DFT results

half-Heusler TiPtGe in F-43m, Lu on the Pt site (Lu_Pt), 1/8 substitution
functional: PBEsol+SOC
net spin moment of the cell: 2.982 μB
largest spin moment on one atom: 1.071 μB
largest orbital moment on one atom, in size: 0.017 μB